Simulation summary

Q: What does PET-OMat-S (machine-learned potential) give for a Zn-on-Li substitution (Zn(Li)) (14-fold site) in Li3MgAl4 [P-4m2, tetragonal] (on 1 of 12 sublattice sites)?
A: The substitution energy E_sub is 0.04 eV.

Task: estimate the DFT-r2SCAN result for a vanadium-on-Ta substitution in TlTaF6 [Fm-3m, cubic] (on 1 of 4 sublattice sites).
Answer: substitution energy E_sub 3.49 eV

Task: estimate the r2SCAN+rVV10 result for Ru substituting for Rh in RhAsS [Pca21] (1 in 8) (remark: doubtful: it includes the strain energy of another functional's geometry).
Answer: substitution energy E_sub 1.22 eV

Q: What does DFT-r2SCAN give for a Ni-on-Co substitution (Ni(Co)) (next to 8 Co and 4 Pd) in Co5Pd3 [I4/mmm, tetragonal] (on 1 of 20 sublattice sites) (remark: doubtful: it includes the strain energy of another functional's geometry)?
A: The substitution energy E_sub is -0.03 eV.

Q: What does DFT-PBEsol give for Zn substituting for Li (site 2 of 2) in Li2CaHfF8 [I-4] (1 in 4)?
A: The substitution energy E_sub is 5.10 eV.

Q: What does AM05 give for an In-on-Pb substitution (In(Pb)) in β-LiPb (on 1 of 16 sublattice sites) (remark: doubtful: it includes the strain energy of another functional's geometry)?
A: The substitution energy E_sub is 0.04 eV.

Task: estimate the DFT-PBEsol result for substitutional Pb (Pb(Cr)) (14-fold site) in A15 Cr (on 1 of 32 sublattice sites).
Answer: substitution energy E_sub 3.36 eV

Task: estimate the HSE06+D3(BJ) result for a Zr-on-Ti substitution (Zr(Ti)) (3-fold site) in Ti2Mo2S7Te [P3m1, trigonal] (on 1 of 8 sublattice sites) (remark: doubtful: it includes the strain energy of another functional's geometry).
Answer: substitution energy E_sub -0.12 eV

Q: What does DFT (LDA) give for an Ir-on-Sr substitution (Ir(Sr)) (6-fold site) in Sr3SiO5 [P4/ncc, tetragonal] (on 1 of 12 sublattice sites) (remark: doubtful: it includes the strain energy of another functional's geometry)?
A: The substitution energy E_sub is 7.84 eV.

Q: What does DFT-PBEsol give for a Ni-on-Au substitution (Ni(Au)) in Sc5Co2Au [Fmmm, orthorhombic] (on 1 of 4 sublattice sites)?
A: The substitution energy E_sub is 1.13 eV.

Task: estimate the MS-PBEl result for a P-on-Te substitution (P(Te)) (site 1 of 2) in Ta2WSe4Te2 [P3m1, trigonal] (on 1 of 8 sublattice sites) (remark: doubtful: it includes the strain energy of another functional's geometry).
Answer: substitution energy E_sub 0.53 eV

Task: estimate the r2SCAN+D4 result for Se substituting for O in delafossite AgAlO2 [R-3m] (1 in 26).
Answer: substitution energy E_sub 5.43 eV

Q: What does DFT-HSE06 give for Ge substituting for In in BaCa2Mg2In2 [R-3m] (1 in 8) (remark: doubtful: it includes the strain energy of another functional's geometry)?
A: The substitution energy E_sub is -0.28 eV.

Q: What does r2SCAN+D3(BJ) give for a S-on-O substitution (S(O)) (site 2 of 3) in Ru2O5 [C2/c, monoclinic] (on 1 of 20 sublattice sites)?
A: The substitution energy E_sub is 1.15 eV.

Q: What does SCAN+rVV10 give for a Te-on-As substitution (Te(As)) in Sc4PAsSb2 [P2/m, monoclinic] (on 1 of 4 sublattice sites) (remark: doubtful: it includes the strain energy of another functional's geometry)?
A: The substitution energy E_sub is 0.39 eV.

Task: estimate the DFT-HSE06 result for Si substituting for Sn (site 5 of 5) in Sn5Ge11 [Pm] (1 in 10).
Answer: substitution energy E_sub -0.15 eV